First-principles data

r2SCAN gives Cu4ZnFeGe2S8(102) surface (space group Amm2, no. 38) (top layer Cu2S2, then FeGeS2, from the bulk band edges) an ionization energy of 5.30 eV.
HSE06 predicts that Sr2ZnAsN(100) surface (space group P21/m, no. 11) (top layer SrN, then Sr, from the bulk band edges) has an ionization energy of 2.51 eV.
r2SCAN predicts that La3SbN2(001) surface (space group Pmmn, no. 59) (top layer Sb, then 2 La, from the bulk band edges) has an ionization energy of 2.70 eV.
HSE06 predicts that Ba3GdInS6(05-54) surface (space group R-3c, no. 167) (top layer S, then S and S, from the bulk band edges) has an ionization energy of 5.63 eV.
r2SCAN gives AgAlO2(100) surface (space group Pna21, no. 33) (top layer O, then AgAl, from the bulk band edges) an ionization energy of 6.08 eV.
r2SCAN gives ZrSi2O6(11-1) surface (space group C2/c, no. 15) (top layer O, then Si, from the bulk band edges) an ionization energy of 8.62 eV.
HSE06 gives Ba2CaWO6(001) surface (space group I4/m, no. 87) (top layer a half layer of Ba, then O, from the bulk band edges) an ionization energy of 4.89 eV.
HSE06 gives Ca3Fe2O5Cl2(105) surface (space group I4/mmm, no. 139) (top layer a half layer of Ca, then O, from the bulk band edges) an ionization energy of 5.34 eV.